Simulation summary

crystal, symmetry, system, theory, remark, result
B in place of one Co atom 2.1 Å below the Al/Co-terminated CoAl(110) surface, -, B relaxes off the site, rev-vdW-DF2, "this method missed its lab check on pure metals; reference state: run without spin, though it may be magnetic", "seg. energy (ref. like site at depth 4.1 Å, negative favors this site) -1.20 eV"
gallium(III) antimonide, #216, "Sb-site N at the (111) ISF, charge 0", r²SCAN, not checked against measurements, "E_seg at the site nearest the fault plane, negative for binding 0.032 eV; ΔE_seg (most favorable site near the fault, negative = segregation favored) 0.003 eV; change in fault energy per 1% of sites, estimated for a dilute random solid solution -1.1 mJ/m²"
Re, P63/mmc, Sn on Re's site at the I2 stacking fault on (0001), RPBE on r2SCAN geometries, not checked against measurements; the reference site may not be converged, "E_seg at the site nearest the fault plane, negative for binding -0.066 eV; ΔE_seg (most favorable site near the fault, negative = segregation favored) -0.093 eV"
Ru, P63/mmc, Zn on Ru's site at the top of the slip by 1/3[-12-10] on (10-10), r²SCAN, not checked against measurements, "E_seg at the site nearest the fault plane, negative for binding -0.374 eV; ΔE_seg (most favorable site near the fault, negative = segregation favored) -0.535 eV"
iridium, #225, germanium on an iridium site at a coherent twin boundary (CTB) on (111), PBEsol on r2SCAN geometries, not checked against measurements, "E_seg at the site nearest the fault plane, negative for binding -0.112 eV"
Si, Fd-3m, "interstitial Ar at the intrinsic stacking fault on (111), charge 0", HSE06 on r2SCAN geometries (VASP), not checked against measurements, segregation energy at the lowest-energy site in the fault (negative = bound) -1.677 eV
scandium trialuminide, #221, "Ni replacing Al at an intrinsic superlattice stacking fault with (111) fault plane, with a shift of 1/3[-1-12]", PBEsol on r2SCAN geometries, not checked against measurements; the reference site may not be converged, "E_seg at the site nearest the fault plane, negative for binding -0.210 eV"
ruthenium monoaluminide, #221, "W_Al at the (110) APB, with a shift of 1/2[1-11], after sliding sideways from the ideal structure", RPBE on r2SCAN geometries, not checked against measurements, "E_seg at the site nearest the fault plane, negative for binding 0.299 eV; ΔE_seg (most favorable site near the fault, negative = segregation favored) 0.024 eV"
copper, #225, Mo_Cu at the unstable stacking fault along the 1/2[1-10] slip path on (110), PBEsol on r2SCAN geometries, not checked against measurements, "E_seg at the site nearest the fault plane, negative for binding 0.114 eV; ΔE_seg (most favorable site near the fault, negative = segregation favored) -0.068 eV"
Mo, Im-3m, P on Mo's site at the coherent twin boundary on (112), PBEsol on r2SCAN geometries, not checked against measurements, "E_seg at the site nearest the fault plane, negative for binding -0.117 eV; ΔE_seg (most favorable site near the fault, negative = segregation favored) -0.394 eV"
"H_Si in CoSi(100) (Co/Si-terminated, site depth 0.6 Å)", -, "H sits at the side of the vacancy, whose formation is included", BEEF-vdW on rescaled rev-vdW-DF2 geometries, the same calculation in rev-vdW-DF2 missed its lab check on pure metals, "seg. energy (ref. like site at depth 4.4 Å, negative favors this site) -0.29 eV"
carborundum, #216, "Ga_Si at the (110) APB, after sliding sideways from the ideal structure, charge -1", HSE06 on r2SCAN geometries, not checked against measurements; the reference site may not be converged, "E_seg at the site nearest the fault plane, negative for binding 0.164 eV; ΔE_seg (most favorable site near the fault, negative = segregation favored) -0.081 eV"
Al1 Ir1, #221, "Ru_Al at the (110) APB, with a shift of 1/2[1-11], after sliding sideways from the ideal structure", PBEsol on r2SCAN geometries, not checked against measurements; the guest's magnetic state differs between sites; this method finds another magnetic state, "E_seg at the site nearest the fault plane, negative for binding -0.605 eV"
indium monophosphide, #216, "scandium on an indium site at a coherent twin boundary (CTB) on (111), a rotation twin, charge 0", r2SCAN (VASP), not checked against measurements, "E_seg at the site nearest the fault plane, negative for binding -0.031 eV; change in the fault energy per 1% of sites (of the In sites, estimated for a dilute random solution) -0.6 mJ/m²"
Ag replacing one Si atom at a depth of 0.6 Å in Ni-terminated δ-Ni2Si(100), -, axes b < a < c, RPBE on rescaled rev-vdW-DF2 geometries, the same calculation in rev-vdW-DF2 missed its lab check on pure metals, "seg. energy (ref. like site at depth 3.5 Å, negative favors this site) -0.46 eV"
metallic silver, #225, Ag-site Pt at the (111) ISF, RPBE on rescaled r2SCAN geometries (VASP), not checked against measurements, "E_seg at the site nearest the fault plane, negative for binding 0.019 eV; ΔE_seg (most favorable site near the fault, negative = segregation favored) -0.001 eV"
GaAs, F-43m, "Zr on Ga's site at the intrinsic stacking fault on (111), charge +1", r2SCAN (VASP), not checked against measurements; uncertain by about 0.005 eV from the potential step across the fault, "dopant segregation energy at the site closest to the fault plane, taken from the side of the polar fault with the lower dopant energy, negative values meaning segregation is favored -0.171 eV"
W, Im-3m, Zr on W's site at the top of the slip by 1/2[1-11] on (110), RPBE on r2SCAN geometries, not checked against measurements, "E_seg at the site nearest the fault plane, negative for binding -0.274 eV"
indium mononitride, #186, "yttrium on an indium site at an I1-type (0001) stacking fault, charge 0", r²SCAN, not checked against measurements, "E_seg at the site nearest the fault plane, negative for binding 0.004 eV; ΔE_seg (most favorable site near the fault, negative = segregation favored) 0.002 eV; change in fault energy per 1% of sites, estimated for a dilute random solid solution 1.4 mJ/m²"
B in place of one Ti atom 2.2 Å below the TiN(100) surface, -, B relaxes off the site, RPBE on rescaled rev-vdW-DF2 geometries, "the same calculation in rev-vdW-DF2 missed its lab check on pure metals; run without spin, though it may be magnetic; reference state: run without spin, though it may be magnetic", "seg. energy (ref. like site at depth 4.2 Å, negative favors this site) 0.09 eV"
germanium, #227, "Ga_Ge at the ESF on the (111) plane, charge 0, with its carrier, as in a heavily doped crystal", HSE06 on r2SCAN geometries (VASP), not checked against measurements; the cell has little or no gap, "E_seg at the site nearest the fault plane, negative for binding -0.018 eV; ΔE_seg (most favorable site near the fault, negative = segregation favored) -0.023 eV"
GaN, F-43m, "Ca on Ga's site at the intrinsic stacking fault on (111), charge -1", PBEsol on r2SCAN geometries, not checked against measurements, "dopant segregation energy at the site closest to the fault plane, taken from the side of the polar fault with the lower dopant energy, negative values meaning segregation is favored -0.053 eV"
CdTe, F-43m, "As on Te's site at the coherent twin boundary on (111), a rotation twin, charge -1", PBEsol on r2SCAN geometries, not checked against measurements, "dopant segregation energy at the site closest to the fault plane, taken from the side of the polar fault with the lower dopant energy, negative values meaning segregation is favored 0.017 eV; dopant segregation energy at the most favorable site near the fault, taken from the side of the polar fault with the lower dopant energy, negative values meaning segregation is favored 0.009 eV"
ZnSe, F-43m, "Ca on Zn's site at the coherent twin boundary on (111), a rotation twin, charge 0", HSE06 on r2SCAN geometries, not checked against measurements, "E_seg at the site nearest the fault plane, negative for binding -0.028 eV; ΔE_seg (most favorable site near the fault, negative = segregation favored) -0.058 eV"